We ran TASK on interstitial O near the Si(001)/SiO2 interface (0.4 Å into the Si from interface 1, bonded to 2 Si at charge +2, bonded to 2 Si at charge -2) (remark: one site in one model; one charge is only metastable; includes a wider rearrangement of the stack; its rebonding leaves an atom further out short of a bond; the same calculation in HSE06 missed its lab check) and found that its Et − Ev (-1/-2), Si is 1.17 eV.
We ran TASK on near-interface O vacancy in HfSiO4/Si(001) (7.1 Å into the amorphous HfSiO4 from interface 1, the upper (001) face of Si against HfSiO4, at a site bonded to 2 Hf + 1 Si) (remark: one site in one model; a nearby site is lower; a lower state of another sort isn't counted; not converged with the cell's size; a lower structure may be missing; the same calculation in HSE06 missed its lab check) and found that its Et − Ev (+2/0), Si is 0.83 eV.